First-principles data

We ran PBE on tetragonal SnTiSe4 (space group I-4m2) and found that its formation energy is -0.5 eV per atom.
When Li4Ag2ZnSn (space group R3m) is calculated with MACE-MPA-0 (machine-learned potential), the shear modulus (Hill average) is 20.65 GPa, the Young's modulus (Hill average) is 53.12 GPa, the elastic constant C11 is 84.74 GPa, the elastic constant C12 is 26.36 GPa, the elastic constant C13 is 15.08 GPa and the elastic constant C33 is 90.81 GPa.